BN (F-43m), C on N's site next to C on N's site, charge 0
functional: r²SCAN
mean QTAIM charge q(N) of 2 atoms 3.8 Å from the centre of the defect: -2.15 e

reaction Al(N(CH3)2)I2* → AlI2* + N(CH3)2* on Al/Cu-terminated η2-CuAl(001) (axes b < c < a)
functional: r2SCAN+rVV10//rev-vdW-DF2
remark: the same calculation in rev-vdW-DF2 missed its lab check; the saddle has no imaginary mode on a rigid slab
E_a from the adsorbed reactant: 1.17 eV
E_TS − E(gas-phase reactant): -1.81 eV

alpha-quartz silica (#154), germanium at the silicon position next to aluminum at the silicon position, overall spin moment 2 μB when the defect charge is +1, 1 μB when it is 0, metastable arrangement when it is +1
functional: HISS
remark: the pair isn't bound at some charges; this method missed its lab check
E(+/0) - E_VBM: 0.57 eV
E_CBM - E(+/0): 8.40 eV

alpha-tellurium dioxide (#92), silver at the tellurium position
functional: HSE
q_max (stable charge states): 1 e
lowest thermodynamically stable charge state: -3 e

wurtzite GaN (P63mc), Sc on Ga's site next to interstitial N, charge +1, Cs symmetry, local vibrational mode: the 2nd highest of 2, in a phonon gap
functional: r²SCAN
remark: its lab check passed, but had no case like this
harmonic wavenumber shift Δν for ¹⁵N-for-¹⁴N substitution at the defect's nitrogen atom: -4.5 cm-1
harmonic isotopic shift on substituting ¹⁵N for ¹⁴N at a site 1.26 Å from the defect's N: -4.5 cm-1

Ga-Zn-O in the amorphous phase (Ga:Zn at. ratio 2:1), 11 O atoms (those within 4 Å of the defect) at interstitial H (charge -1; as H on metal; nearest metals Ga at 1.6 Å, Ga at 2.5 Å, Ga at 2.9 Å, Ga at 3.0 Å and Ga at 3.2 Å)
functional: r²SCAN
remark: not checked against measurements; a learned potential made the glass; usually not the lowest form at this charge; without the cell's charged background, about 0.2 eV higher per unit of positive charge
initial-state contribution to the mean oxygen 1s binding-energy shift from the same atoms in the absence of the defect: -0.24 eV

amorphous GeS2, one Ne atom, at one cell's bottleneck, in a ring of 9 Ge and 8 S atoms, centred 2.4 Å from the nearest atom of the undisturbed glass, closest contact Ne to S 2.84 Å
functional: r2SCAN on r2SCAN+rVV10 geometries
remark: not checked against measurements; a learned potential made the glass; a lower site may be missing; the top is approximate, as no saddle converged
E_a for diffusion (highest transition state on the easiest route through the glass vs. the most stable site): 0.38 eV

one Ta-for-Al substitution 2.9 Å deep in NiAl(100) with Al termination
functional: rev-vdW-DF2
vertical offset of Ta above the highest atoms of the clean substrate: -2.80 angstrom
displacement Δr of Ta from its nominal lattice site: 0.05 angstrom
minimum Ta–Ni interatomic distance: 2.53 angstrom
minimum Ta–Al interatomic distance: 2.91 angstrom
partial charge on Ta from Bader analysis: 0.97 e
maximum displacement of the host atoms: 0.14 angstrom

clean (110)-oriented GaSb surface, reaction Bi(CH3)3(g) → Bi(CH3)2* + CH3* (dissociative adsorption; Bi(CH3)2 goes to the Sb atom and CH3 to the Ga atom) at two bonded surface atoms (bare Ga and bare Sb), surface cell area 1.58 nm²
functional: transition-state theory on rev-vdW-DF2//r2SCAN+rVV10
remark: r2SCAN+rVV10 missed its lab check on barriers; a higher saddle may lie on the way
log10 r (r in s⁻¹ per free site), from the gas phase at 1 Torr and 400 °C: -3.5
log10 r (r in s⁻¹ per free site), from the gas phase at 1 Torr and 550 °C: -2.5
log10 r (r in s⁻¹ per free site), from the gas phase at 1 Torr and 700 °C: -1.9
log10 of the rate constant in s⁻¹ from the adsorbed state at 400 °C: 4.1
log10 of the rate constant in s⁻¹ from the adsorbed state at 550 °C: 5.7
log10 of the rate constant in s⁻¹ from the adsorbed state at 700 °C: 6.9

a Si dangling bond (backed by one Ge, one O and one Si) with As in place of the Si near the interface of HfO2/SiO2 on Si0.5Ge0.5(001) strained to Si, 0.6 Å into the Si0.5Ge0.5 from interface 1, the upper (001) face of Si0.5Ge0.5 against SiO2
functional: HSE
remark: one site in one model
spin-only total magnetic moment of the supercell, charge state -1: 1 μB
length of the shortest bond formed by the As atom, with Si, charge state -1: 2.356 angstrom
IAO-based partial atomic charge on As at total charge -1: -0.03 e
Hirshfeld spin population of the most spin-polarized atom, As, charge state -1: 0.65 μB

cleavage of Si-O in Si(OH)3-OB(OH)2 (cluster model for borosilicate glass) by HF alongside HCl, in water, with 3 extra water molecules treated explicitly, 1 mol L⁻¹ preassembled etchant, via an associative pathway
functional: ωB97M-V/SMD//B3LYP-D4
remark: this method missed its lab check; the change with temperature is unreliable
Gibbs energy of activation at 80 °C taken as the largest increase from the reactants or any preceding minimum: 62.8 kJ/mol
log10 of the per-bond transition state theory rate in s⁻¹ at 80 °C with 1 M preformed etchant complex: 3.6

cubic boron arsenide, hydrogen in an interstitial position, overall spin moment 1 μB when the defect charge is 0, 0 μB when it is -1, metastable arrangement when it is -1
functional: HSE06 + one-dimensional multiphonon theory
remark: such values missed their lab check badly, and real capture can be far faster
electron capture cross section by direct multiphonon emission at 300 K for the defect in charge state 0: 1.5e-15 cm²
electron capture cross section by direct multiphonon emission at 150 K for the defect in charge state 0: 7.8e-16 cm²
electron capture cross section by direct multiphonon emission at 450 K for the defect in charge state 0: 2.2e-15 cm²
electron capture coefficient C_n at 300 K by direct multiphonon capture, initial charge state 0: 3e-08 cm³/s
activation energy of the electron capture cross-section near 300 K, charge state 0: 0.03 eV

reaction Hf(NH2)Cp2Cl2* → HfCp2Cl2* + NH2* on Hf/N-terminated HfN(100)
functional: harmonic transition-state theory on rev-vdW-DF2
remark: this method missed its lab check on barriers; an adsorbate's ring lies on the surface, and has nearly left its metal
log10 of the rate constant of the forward reaction in s⁻¹ at 200 °C: -1.6
log10 of the rate constant of the forward reaction in s⁻¹ at 300 °C: 1.0
log10 of the rate constant of the forward reaction in s⁻¹ at 400 °C: 2.8

zinc-blende SiC (3C, F-43m) containing 7.6×10²⁰ Ti atoms/cm³ in place of 1.56% of the Si atoms, periodic dopants in charge state q = 0, undoped lattice parameters from r2SCAN, w/o SOC
functional: r²SCAN
remark: not checked against measurements
no. of free carriers per dopant (host conduction or valence band): 0.00

amorphous In-Ga-Zn-O (In:Ga:Zn = 1:2:1), O atom (bonded to 1 In and 2 Ga; 3.71 Å from the defect) at an O vacancy (charge +2; the missing O was bonded to 1 In and 2 Ga; nearest metals Ga at 2.1 Å, Ga at 2.3 Å, In at 3.2 Å, In at 3.4 Å and Ga at 3.5 Å)
functional: r²SCAN
remark: such values missed their lab check; a learned potential made the glass; the structure isn't a minimum in HSE06; includes a lasting rearrangement of the glass
¹⁷O quadrupolar coupling constant C_Q: 5.26 MHz
quadrupolar asymmetry parameter η_Q: 0.74

clean (001) face of HfO2 in the monoclinic phase, surface Hf atom (bonded to 5 O, and to N of the adsorbate; 0.6 Å below the adsorbate-free surface's top heavy atom; one of 2 alike) beside intact adsorbed Hf(NMe2)4, coverage 0.95 × 10¹⁴ cm⁻²
functional: r2SCAN ΔSCF on r2SCAN+rVV10 geometries
remark: its lab check passed, but had no case like this; the surface is metastable, as it has a lower form; partly dissociated, with a bond stretched by over 18%; includes a rearrangement of the slab; its calibration, in a metal, may not carry over; less sure for a transition metal in a compound
Hf 4f7/2 core-level binding energy (CLBE, from the surface's pre-adsorption vacuum level, aligned to one measured peak): 21.77 eV

monoclinic gallium(III) oxide, gallium self-interstitial next to nitrogen at the oxygen position, charge +1, spin 1/2, on the O site with 3 Ga at a mean 1.87 Å, about Cs symmetry, nucleus: N with 4 Ga at 1.87 to 1.98 Å, part of the defect, 1.96 Å from the atom with the most spin
functional: HSE
remark: this charge is never the stable one
isotropic hyperfine parameter A_iso of ¹⁴N: -0.67 MHz
¹⁴N anisotropic hyperfine constant b (A∥ = a + 2b): 0.11 MHz
¹⁴N nuclear quadrupole coupling constant: -1.29 MHz
electric field gradient asymmetry parameter: 0.00
spin density integrated over the atom's Voronoi cell: -0.002 electrons
atomic p spin population ρ_p (PAW sphere): -0.002 electrons

amorphous In-Ga oxide (In:Ga = 1:2), O atom (bonded to 2 In and 2 Ga; 3.52 Å from the defect) at an O vacancy holding two H (charge +2; as one H on metal and a hydroxyl; the missing O was bonded to 1 In and 2 Ga; nearest metals Ga at 1.9 Å, In at 2.2 Å, Ga at 2.5 Å, Ga at 2.8 Å and Ga at 3.6 Å)
functional: r²SCAN
remark: not checked against measurements; a learned potential made the glass; without the cell's charged background, about 0.2 eV higher per unit of positive charge; with the core hole its sign may differ
O 1s XPS binding energy shift (initial-state approximation) referenced to the mean of all O sites in the defect-free film: 0.12 eV
defect-induced initial-state shift in the O 1s binding energy of the same atom: 0.43 eV

AlN (aluminum nitride), oxygen at the nitrogen position next to gallium at the aluminum position, charge 0, spin 1/2, about Cs symmetry, nucleus: N with 3 Al at 1.86 to 1.88 Å and 1 Ga at 1.97 Å, 1.97 Å from the atom with the most spin
functional: DD-PBE0 on HSE06 geometries
remark: this charge is never the stable one
isotropic hyperfine parameter A_iso of ¹⁴N: 40.3 MHz
¹⁴N anisotropic hyperfine constant b (A∥ = a + 2b): 4.37 MHz
¹⁴N nuclear quadrupole coupling constant: 0.93 MHz
spin density integrated over the atom's Voronoi cell: 0.098 electrons

amorphous In-Ga-Zn-O (In:Ga:Zn = 2:3:1), O atom (bonded to 2 In, 1 Ga and 1 Zn; to 1 In, 1 Ga and 1 Zn without the defect; 3.08 Å from the defect) at an O vacancy holding one H (charge +1; as H on metal; the missing O was bonded to 1 In, 1 Ga and 2 Zn; nearest metals Zn at 1.9 Å, Zn at 2.0 Å, Ga at 2.1 Å, In at 2.4 Å and In at 3.3 Å)
functional: r²SCAN
remark: such values missed their lab check; a learned potential made the glass; the sign means little, as η is near 1
¹⁷O quadrupolar coupling constant C_Q: 3.52 MHz
quadrupolar asymmetry parameter η_Q: 0.90

Al(N(CH3)2)(iPr-amd) adsorbed on Al-terminated Ni2Al3(10-11), iPr-amd: N,N'-diisopropylacetamidinate
functional: rev-vdW-DF2
ΔΦ (after minus before adsorption) at one adsorbate per 1.93 nm²: -0.42 eV
highest-frequency harmonic mode of the adsorbate: 3035 cm-1

C_O-H complex near the a-Al2O3/a-InGaZnO4 interface, distance from interface 2 into the amorphous InGaZnO4: 3.5 Å
functional: r²SCAN
remark: one site in one model; a nearby site is lower; a lower state of another sort isn't counted; includes a wider rearrangement of the stack; an unsure charge correction; not checked against measurements
binding energy of H relative to a free H atom (positive if bound), charge state +4 before and after binding: 1.14 eV

Sn occupying Ti sites at the (131) twin plane in C54 TiSi2, 1.37 solute atoms per nm², axes named a < b < c
functional: PBEsol + Landauer transport
remark: the same calculation in r2SCAN missed its lab check on pure metals' clean boundaries; may not be converged
change in specific resistance relative to the clean grain boundary: 0.070 fΩ m²
specific resistance: 1.99 fΩ m²
mean probability of electron backscattering at the interface: 55.4 %
specific Landauer conductance (per unit area): 0.2781 ×10¹⁵ S/m²

TiO2 (anatase, 12 f.u.) with Ti partially replaced by 2 Mg and 4 Sb, most stable of the configurations tested, unstressed
functional: r2SCAN+rVV10
remark: this method missed its lab check; these methods wrongly put other TiO2 phases below rutile
E_rel (rutile reference): 128.6 meV per formula unit